DFT results

non-crystalline InGaZnO4, O atom (neighbours Ga at 1.88 Å (which has 4 O), Zn at 2.04 Å (4 O), Zn at 2.04 Å (5 O), In at 2.14 Å (5 O)), defect-free, quenched sample 6, 1 eV broadening, energy scale calibrated to ZnO's measured peak | r²SCAN with a full core hole (remark: such values missed their lab check; a learned potential made the glass) | rising-edge energy at 0.25 Mb in the O K-edge absorption spectrum: 532.59 eV | center of mass of the O K-edge XAS spectrum between 528 and 548 eV: 538.52 eV | O K-edge XAS peak position (1st of 3 peaks): 535.1 eV | energy of the 2nd of 3 peaks in the O K-edge XANES: 538.4 eV | position of the 3rd of 3 oxygen K-edge X-ray absorption peaks: 544.9 eV